At the rev-vdW-DF2 level, interstitial boron just below the ruthenium (10-10) surface (1.4 B/nm², most stable site at a depth of 2.15–4.3 Å) (remark: this method missed its lab check on pure metals) shows an absorption energy (B taken from gaseous BH3 minus 3/2 H2, negative if exothermic) of -0.03 eV and an energy relative to B on the surface of 1.32 eV.